Within r2SCAN+rVV10, substitutional Co on the Ni site in Pt2Ni2GeSi (P4mm) (1-in-8 replacement) is found to have an energy of substitution of 0.43 eV.
LaFeGe2 (P2_1/m) was studied in r2SCAN, where its V/N equals 19.3 A^3/atom.
Within HSE12s, TaNbPdS6 (Cm) (remark: doubtful) is found to have a computed VBM–CBM gap of 0.28 eV.
The (110) surface of Heusler Rh2CuSn (Fm-3m) (6.5 Å film) was studied in HSE06, where its workfunction equals 4.83 eV.